Calculated properties

Compound, Case, Functional, Remark, Arrhenius activation energy of the reaction from the adsorbed state (250 °C) [eV], Log10 of the rate constant of the reaction from the adsorbed state in s⁻¹ (250 °C), Log10 of the reverse rate constant in s⁻¹ (250 °C), "Log10 of the forward rate per site in s⁻¹, ignoring the reverse reaction (250 °C)"
a-SiO2 with a surface OH coverage of 4.1 per nm², "reaction O-H* + Ru(tmm)(CO)3 → O-Ru(CO)3(tmm·H)* (Ru(tmm)(CO)3 = tricarbonyl(trimethylenemethane)ruthenium) at a full inhibitor layer of 1,2,4-triazole (bound by triazole + OH* → C2H2N3* + H2O; 3.4 per nm²), less one molecule per cell,, at a gas pressure of 10 Pa, in a 1.45 nm² simulation cell", transition-state theory on ωB97M-V//r2SCAN+rVV10, not checked against measurements; one patch of a glass that a learned potential made; the slab has a lower form; with estimated vibrations, 1.44, -1.1, 1.6, -8.9